LAK on r2SCAN geometries predicts that heavily Ge-doped ZnO (P6₃mc) at a doping level of 8.8×10²⁰ cm⁻³ (2.08% of Zn replaced) (periodic charge-neutral doping, pristine r2SCAN lattice constants, SOC not included) (remark: not checked against measurements; the Fermi level is uncertain) has a Fermi level above the conduction band edge of 1.437 eV.
LAK on r2SCAN geometries gives heavily doped Si (Fd-3m) with As substituting for 1.85% of the host atoms (9.2×10²⁰ cm⁻³) (periodic charge-neutral doping, pristine r2SCAN lattice constants, SOC not included) (remark: not checked against measurements; the Fermi level is uncertain) a Fermi level above the conduction band edge of 0.254 eV.
TASK on r2SCAN geometries gives In2O3 (Ia-3) with Si on 6.25% of the In sites (1.9×10²¹ cm⁻³) (periodic array of neutral dopants, site beside 6 O, at the undoped r2SCAN lattice, site symmetry -3, no spin-orbit coupling) (remark: not checked against measurements; another form is close in energy, and other methods may prefer it) a Fermi level above the conduction band edge (undoped host with as many electrons in jellium) of 1.611 eV.
HSE06 on r2SCAN geometries predicts that 4H-SiC (P63mc) with Sb on 2.08% of the Si sites (1.0×10²¹ cm⁻³) (periodic array of neutral dopants, site beside 4 C (hexagonal), at the undoped r2SCAN lattice, site symmetry 3m, no spin-orbit coupling) (remark: not checked against measurements; another form is close in energy, and other methods may prefer it) has a Fermi level above the conduction band edge (undoped host with as many electrons in rigid bands) of 0.329 eV and a density of states at the Fermi level (undoped host with as many electrons in rigid bands) of 6.5e+21 per eV per cm³.
DFT-r2SCAN gives the R3m phase of InGaZnO4 with germanium impurities occupying 6.25% of the zinc lattice sites (7.7×10²⁰ per cm³) (crystalline, Ga and Zn in distinct layers, ordered neutral dopants, lattice constants fixed at pristine r2SCAN values, SOC neglected) (remark: not checked against measurements) a Fermi level above the conduction band edge (undoped host with as many electrons in rigid bands) of 1.415 eV and a density of states at the Fermi level (undoped host with as many electrons in rigid bands) of 2.2e+21 per eV per cm³.
DFT-r2SCAN predicts that S-doped GaAs (F-43m, 6.9×10²⁰ cm⁻³, 3.12% of As sites substituted) (periodic charge-neutral doping, pristine r2SCAN lattice constants, SOC not included) (remark: not checked against measurements; the sampled k-points may miss some valleys) has a Fermi level above the conduction band edge (undoped host with as many electrons in jellium) of 0.744 eV.
HSE06 on r2SCAN geometries predicts that InGaZnO4:Hf (R3m, 11.1% substitution on the In site, [Hf] = 1.4×10²¹ cm⁻³) (gallium and zinc occupying different crystal layers, neutral dopant superlattice, r2SCAN cell parameters of the undoped host, site symmetry m (C_s), SOC excluded) (remark: not checked against measurements; another form is close in energy, and other methods may prefer it) has a Fermi level above the conduction band edge (undoped host with as many electrons in jellium) of 1.374 eV.
TASK on r2SCAN geometries predicts that Se-substituted GaAs (F-43m, As-site dopant fraction 6.25%, dopant concentration 1.4×10²¹ cm⁻³) (periodic charge-neutral doping, pristine r2SCAN lattice constants, SOC not included) (remark: not checked against measurements; the Fermi level is uncertain; the sampled k-points may miss some valleys) has a Fermi level above the conduction band edge of 0.854 eV.
DFT-r2SCAN predicts that InGaZnO4:H (R3m, 2.78% substitution on the O site, [H] = 1.4×10²¹ cm⁻³) (crystal with Ga and Zn in separate layers, periodic array of neutral dopants, site beside 1 Ga and 3 Zn, at the undoped r2SCAN lattice, site symmetry m, no spin-orbit coupling) (remark: not checked against measurements) has a Fermi level above the conduction band edge (undoped host with as many electrons in rigid bands) of 1.338 eV and a density of states at the Fermi level (undoped host with as many electrons in rigid bands) of 2.1e+21 per eV per cm³.
TASK on r2SCAN geometries predicts that heavily bismuth-doped 3C-SiC (F-43m, doping concentration 3.0×10²¹ cm⁻³, 6.25% C-site substitution) (periodic charge-neutral doping, pristine r2SCAN lattice constants, SOC not included) (remark: not checked against measurements) has a Fermi level above the conduction band edge (undoped host with as many electrons in jellium) of 1.040 eV.
TASK on r2SCAN geometries predicts that In2O3:Ti (Ia-3, [Ti] = 9.5×10²⁰ cm⁻³, 3.12% of In sites) (neutral impurity under periodic boundary conditions, site surrounded by 6 O, site-symmetry group 2, cell held at the undoped r2SCAN lattice, without spin-orbit coupling) (remark: not checked against measurements; another form is close in energy, and other methods may prefer it) has a Fermi level above the conduction band edge (undoped host with as many electrons in jellium) of 1.119 eV.
DFT-r2SCAN gives heavily doped Ge (Fd-3m) with Te substituting for 1.56% of the host atoms (6.8×10²⁰ cm⁻³) (neutral dopants in a periodic supercell, undoped r2SCAN lattice parameters, without SOC, CBM taken at L) (remark: not checked against measurements) a Fermi level above the conduction band edge (undoped host with as many electrons in rigid bands) of 0.530 eV and a density of states at the Fermi level (undoped host with as many electrons in rigid bands) of 7.2e+21 per eV per cm³.